| crystal | case | method | remark | log10 of the equilibrium site occupancy (fraction of sites) by the intact molecule at 250 °C, neglecting reactions |
|---|---|---|---|---|
| amorphous MoO3 with 4.1 OH/nm² (model of the native oxide on Mo) | RuO4 adsorbed, 1.46 nm² cell, gas at 10 Pa | transition-state theory on HSE06-D3(BJ)//r2SCAN+rVV10 | not checked against measurements; one patch of a glass that a learned potential made | -8.4 |